{"formula": "Sc2IrAl", "sg": "No. 123", "case": "(1 1 0)-oriented surface, film 9.3 angstroms in thickness", "xc": "HSE06", "remark": "doubtful: the k-mesh, or the interpolation on it, may be too coarse", "N(E) within ~0.2 eV of EF [states/eV per atom]": 0.450}
{"formula": "Zr3Pt5", "sg": "No. 123", "case": "Ti_{Zr} (14-fold site), 1 out of 12", "xc": "HSE06", "N(E) within ~0.4 eV of EF [states/eV per atom]": 0.354}
{"formula": "MoNbAs3", "sg": "No. 12", "case": "neutral V_{As} (next to 3 Mo and 1 Nb), 30-site supercell, all Δμ = 0 relative to the elemental phases", "xc": "r2SCAN", "ΔEf [eV]": 2.87}
{"formula": "BaCoSi", "sg": "No. 129", "xc": "GAM", "N(E) within ~0.2 eV of EF [states/eV per atom]": 0.649, "spin polarisation near the Fermi level [%]": -24.81, "maximum site-projected spin moment [μ_B]": 0.021}